Simulation summary

| formula | space group | system | method | remark | result |
|---|---|---|---|---|---|
| the gas-phase abstraction ZrCl4 + CH3 → ZrCl3 + CH3Cl | - | - | transition-state theory with Eckart tunneling on ωB97M-V//ωB97X-D3(BJ) | not checked against measurements | log10 of the rate constant in cm³ molecule⁻¹ s⁻¹ (100 °C, high-pressure limit) -26.1; log10 of the rate constant in cm³ molecule⁻¹ s⁻¹ (200 °C, high-pressure limit) -23.1; log10 of the rate constant in cm³ molecule⁻¹ s⁻¹ (300 °C, high-pressure limit) -21.2; log10 of the rate constant in cm³ molecule⁻¹ s⁻¹ (400 °C, high-pressure limit) -19.9 |
| free-standing (010) slab of monoclinic (P21/c) Hf₀.₅Zr₀.₅O₂ with 6 cation layers | - | cations ordered in alternating Hf and Zr planes, 2 HCl per surface, in-plane cell area 27 Å² | r2SCAN+rVV10 | not checked against measurements | surface stress along the cell's 5.11 Å edge (positive if tensile) -3.23 N/m; surface stress perpendicular to the cell's 5.11 Å edge (positive if tensile) -2.52 N/m; magnitude of the shear surface stress along the cell's 5.11 Å edge 0.53 N/m |
| hydrogenated amorphous silicon, with 10% H (modelled as H12Si108) | - | reaction Si-H + HF → Si-F + H2 of one molecule with one Si-H bond, at one 1.49 Å bond picked for a low transition state, with the attacked Si bonded to H at 1.49, H at 1.49, Si at 2.30 and Si at 2.30 Å, and the leaving H to Si at 1.49 Å, the 2nd of 2 such | r2SCAN+rVV10 | barely checked against measurements; a learned potential made the glass; other bonds change too; probably about 0.2 eV too low, to judge by coupled cluster on molecules; the highest of 2 saddles | activation barrier (from the molecule's lowest state beside the bond) 1.45 eV |
| neutral Ti atom interacting with a neutral Ir atom in vacuum | - | lowest-energy state found, zero impact parameter, as a function of c.m. collision energy | scalar-relativistic ωB97M-V | not checked against measurements | distance of closest approach (at 300 eV) 0.846 Å; distance of closest approach (at 1000 eV) 0.632 Å; distance of closest approach (at 3000 eV) 0.4521 Å |
| non-crystalline In–Ga–Zn oxide with [In]:[Ga]:[Zn] = 1:1:2 | - | O atom (bonded to 2 In, 1 Ga and 1 Zn; 3.39 Å from the defect) at an O vacancy holding one H (charge -1; as H on metal; the missing O was bonded to 2 In and 2 Zn; nearest metals Zn at 1.6 Å, In at 1.9 Å, Zn at 2.3 Å, In at 2.8 Å and Zn at 3.5 Å) | r²SCAN | not checked against measurements; a learned potential made the glass; metals trap two of the electrons, and in HSE06 such forms are almost never as stable as charge +1; without the cell's charged background, about 0.2 eV higher per unit of positive charge; with the core hole its sign may differ | initial-state O 1s binding-energy shift (relative to its element's mean in the defect-free film) 0.14 eV; initial-state O 1s binding-energy shift (relative to the same atom without the defect) -0.40 eV |
| reaction ZnH(NH₂)(g) + e⁻ → Zn(NH₂)(g) + H⁻(g) | - | - | ωB97M-V//ωB97X-D3(BJ) | not checked against measurements | thermochemical threshold energy at 0 K 2.76 eV |
| the reaction CH3N(CH3)CHCHN(CH3)CH3* → CH3N(CH3)CHCN(CH3)CH3* + H* on Co(0001) | - | - | rev-vdW-DF2 | not checked against measurements | reaction energy (each species adsorbed separately) -0.32 eV |
| gaseous Ta(NEt)(OMe)3 | - | - | PBE0-D3(BJ) | - | Ta-N distance (centre to ligand) 1.767 Å; Ta-O distance (centre to ligand) 1.894 Å; intrinsic atomic orbital charge on the central Ta 1.62 e; Bader charge on the central Ta 2.75 e |
| non-crystalline In–Ga–Zn oxide with [In]:[Ga]:[Zn] = 1:1:4 | - | O atom (neighbours Zn at 1.96 Å (which has 4 O), Zn at 1.97 Å (4 O), Zn at 2.01 Å (4 O), In at 2.22 Å (6 O)), undefected host, quenched structure no. 1 | LAK ΔSCF on r2SCAN geometries | not checked against measurements; a learned potential made the glass | core-level O 1s binding-energy shift (relative to its element's mean in the defect-free film) -0.33 eV |
| InGaZnO₄ in a low-density amorphous state at 5.53 g/cm³ | - | Zn atom (bonded to 4 O; 3.22 Å from the defect) at an O vacancy holding one H (charge +1; as H on metal; the missing O was bonded to 2 In and 1 Ga; nearest metals Ga at 2.0 Å, In at 2.1 Å, In at 2.7 Å, Ga at 3.0 Å and Zn at 3.3 Å) | r²SCAN | such values missed their lab check; a learned potential made the glass; the sign means little, as η is near 1 | quadrupole coupling C_Q of ⁶⁷Zn -18.0 MHz; field-gradient asymmetry η 0.91 |
| pristine W(110) | - | reaction HfCl4 → HfCl3* + Cl* at a full inhibitor layer of thiophene (bound by thiophene → C4H4S*; 2.7 per nm²), less one molecule per cell,, 1.48 nm² periodic slab model | r2SCAN+rVV10 | not checked against measurements; an unconfirmed saddle | transition-state energy (relative to the separated reactants) -1.92 eV; activation barrier (from the adsorbed state) 0.74 eV; shift of the transition-state energy by the inhibitor (inhibited less uninhibited surface, each at its best site) 1.11 eV |
| amorphous Si3N4 with 4.3 NH2 and 4.3 NH per nm² | - | Br atom (in Br3Hf; bonded to Hf) of reacted HfBr4 (split into Br3Hf (on N) and Br (on Si)), coverage 0.86 per nm² | PBEsol ΔSCF on r2SCAN+rVV10 geometries | its lab check passed, but had no case like this; one small patch, and a learned potential made the glass; the surface is metastable, as it has a lower form; other products may be lower | core-level Br 3d5/2 binding energy (from the vacuum level of the adsorbate-free surface, calibrated to one measured line) 72.69 eV |
| quartz (silicon dioxide) | P3₂21 | migration of the B interstitial, path: the lowest for long-range travel along one line, charge +3 | PBEsol | not checked against measurements | migration barrier 0.86 eV |
| aniline adsorbed on bare NiSi(010), in the setting Pnma, whose b is the shortest axis | - | molecularly adsorbed at 0.89 per nm² | r2SCAN+rVV10 | the thin slab distorts; the surface is metastable, as it has a lower form | shortest bond from adsorbate C to surface Ni 2.11 Å; shortest bond from adsorbate C to surface Si 2.01 Å; largest change in C-C bond length on adsorption 0.154 Å; largest change in C-N bond length on adsorption -0.055 Å; largest change in C-H bond length on adsorption 0.014 Å |
| crystalline SnO₂ | P42/mnm | etch reaction SnO2(s) + 4 CH3COOH(g) → Sn(CH3COO)4(g) + 2 H2O(g) | r2SCAN+rVV10 | - | overall reaction energy per atom removed 0.17 eV |
| Ga-Zn-O in the amorphous phase (Ga:Zn at. ratio 2:1) | - | O atom (bonded to 3 Ga at 1.85 to 1.96 Å), undefected host, quenched structure no. 2 | HSE06 on r2SCAN geometries | such values missed their lab check; a learned potential made the glass | quadrupole coupling C_Q of ¹⁷O 5.07 MHz |
| orthorhombic Pca2_1 HfO₂ with La and Sc on 3.12% and 3.12% of the cation sites and compensating V_O on 1.56% of the O sites | - | unstressed, a single quasi-random Hf₃₀LaScO₆₃ supercell, uniform P reversal in which polar and spacer layers trade places | LDA | not checked against measurements | energy of the reversed state relative to the start, with the dopants left in place 19.7 meV per formula unit; spontaneous polarization (half the charge switched along c) 51.7 μC/cm² |
| gas-phase ligand exchange Ti(N(CH3)2)4 + Al(CH3)3 → Ti(N(CH3)2)3(CH3) + Al(N(CH3)2)(CH3)2 | - | - | r2SCAN-D4//ωB97X-D3(BJ) | not checked against measurements; the saddle lies below the separated products | activation enthalpy at 298 K (from separated reactants, singlet path) 1.3 kJ/mol |
| α-PdCl2(110) | - | reaction Pd(CO)* + CO(g) → Pd(CO)2* at a top Pd atom (originally bonded to 4 Cl), 1.55 nm² cell | HSE06-D3(BJ)//r2SCAN+rVV10 | not checked against measurements; a state may be metastable | reaction energy of the ligand's uptake -0.44 eV |
| gas-phase dissociation ZrCpF2⁺ → ZrCpF⁺ + F | - | - | ωB97M-V//ωB97X-D3(BJ) | not checked against measurements | dissociation energy at 0 K 5.93 eV |
| one adsorbed Al atom on the bare (110) surface of RuAl | - | - | transition-state theory on RPBE with rev-vdW-DF2's prefactor | the same calculation in r2SCAN+rVV10 missed its lab check on barriers | rate per path of hopping in the easiest direction (25 °C) 12 s⁻¹; rate per path of hopping in the easiest direction (100 °C) 3200 s⁻¹; rate per path of hopping in the easiest direction (250 °C) 1.9e+06 s⁻¹; rate per path of hopping in the easiest direction (400 °C) 6.6e+07 s⁻¹ |
| a 6-atom Au cluster on monolayer MoS2 | - | unreacted with the surface | r2SCAN+rVV10 | this method missed its lab check; the flat form isn't level | energy of the heaped or upright form less the flat-lying form -0.11 eV |
| tetragonal (P42/nmc) Hf0.5Zr0.5O2 | - | clamped to the polar phase's (111) plane at 0% biaxial strain, in its own lowest orientation, one quasi-random Hf16Zr16O64 cell | LDA | not checked against measurements | shortest edge of the pseudocubic cell 5.016 Å; middle edge of the pseudocubic cell 5.018 Å; longest edge of the pseudocubic cell 5.123 Å |
| an isolated pair of neutral Na and Pd atoms | - | lowest electronic state found | scalar-relativistic r2SCAN | - | highest occupied orbital energy (1.1 Å apart) -2.57 eV; highest occupied orbital energy (1.2 Å apart) -2.96 eV; highest occupied orbital energy (1.3 Å apart) -3.30 eV; highest occupied orbital energy (1.4 Å apart) -3.57 eV; highest occupied orbital energy (1.5 Å apart) -3.75 eV; highest occupied orbital energy (1.6 Å apart) -3.85 eV |
| the aqueous reaction H2O + SiH(SiH3)2(OSiH3) → SiH(OH)(SiH3)(OSiH3) + SiH4 | - | undissociated molecules at 1 mol/L in pure water, no explicit solvent | r2SCAN-D4/SMD//B3LYP-D4 | checked against only a few measurements | Gibbs energy of reaction at 25 °C -102.6 kJ/mol |
| N(CH3)2 adsorbed on Si-terminated ZrSi2(021) (axes c < a < b) | - | - | rev-vdW-DF2 | - | net Bader charge on the adsorbate -0.77 e; work function change on adsorption (one adsorbate per 0.92 nm²) -0.69 eV; highest harmonic wavenumber of the adsorbate 2999 cm-1 |
| zinc(II) oxide | - | Mg replacing Zn (MgZn), defect charge 0, point group C3v | PBEsol at r2SCAN's lattice | - | mean distance from Mg to 4 O neighbours (for the defect's Mg) 1.969 Å |
| Si2N2O | Cmc21 | P on Si's site next to interstitial H, charge -1, spin 1/2, about C1 symmetry, nucleus: Si with 1 O at 1.62 Å and 3 N at 1.72 to 1.73 Å, 2.74 Å from the atom with the most spin | DD-PBE0 on HSE06 geometries | this charge is never the stable one; the isotropic part lacks core polarization | isotropic ²⁹Si hyperfine coupling a -8.96 MHz; axial ²⁹Si hyperfine coupling b (A∥ = a + 2b) -0.88 MHz |
| Si(001)-(2×1):Cl with a single Ge atom directly beneath the reaction site | - | reaction H2(g) + Cl* → H* + HCl(g) (exchange with a surface group; the two bonds swap partners) at a surface Si atom, 2.36 nm² simulation cell | ωB97M-V//r2SCAN+rVV10 | not checked against measurements | activation barrier (from the adsorbed state) 2.11 eV; transition-state energy (relative to the separated reactants) 2.07 eV; reverse barrier (from the adsorbed products) 1.48 eV |
| p(2×1)-O/Mo(110) (0.5 ML, threefold hollow) | - | S atom (bonded to H and C, and to 2 Mo of the surface) of intact adsorbed EtSH, adsorption density 0.89 nm⁻² | RPBE ΔSCF on r2SCAN+rVV10 geometries | its lab check passed, but had no case like this; at best metastable, as a reacted form is lower | core-level S 2p3/2 binding energy (from the Fermi level, calibrated to one measured line) 163.87 eV |
| monoclinic (P21/c) Hf0.5Zr0.5O2 with Ba on 9.38% of the cation sites and compensating vacancies on 4.69% of the O sites | - | stress-free, one quasi-random Zr15Hf14Ba3O61 cell | r²SCAN | - | mean static permittivity (at fixed strain) 20.4; lowest principal static permittivity (at fixed strain) 17.2; middle principal static permittivity (at fixed strain) 21.6; highest principal static permittivity (at fixed strain) 22.4 |
| LaRuGe | P4/nmm | r2SCAN structure | r²SCAN | - | product ρλ of resistivity and mean free path (constant mean free path, along a) 17.7 ×10⁻¹⁶ Ω m²; product ρλ of resistivity and mean free path (constant mean free path, along c) 13.5 ×10⁻¹⁶ Ω m²; product ρλ of resistivity and mean free path (constant mean free path, from the conductivity's mean over directions) 16.0 ×10⁻¹⁶ Ω m² |